Calculated properties

bare Mo(110) versus amorphous Si3N4 with 4.3 NH2 and 4.3 NH per nm², initial uptake of Mo(CO)6 after the inhibitor benzotriazole (100 Pa; a layer with a one-molecule gap in each cell wherever it stays), precursor at 10 Pa
functional: transition-state theory on optB88-vdW//r2SCAN+rVV10 (no better than guessing on published processes)
remark: r2SCAN+rVV10 missed its lab check on sticking probabilities; first steps on ideal surfaces, not a film's selectivity; one patch of a glass that a learned potential made; the slab has a lower form; this approach missed its lab check on selectivity; uptake on Mo(110) may be too high; uptake on Si3N4 may be too high
log10 of the relative uptake rate on Mo(110) versus Si3N4 at 150 °C: 9.9
log10 of the relative uptake rate on Mo(110) versus Si3N4 at 250 °C: 8.8
log10 of the relative uptake rate on Mo(110) versus Si3N4 at 350 °C: 7.9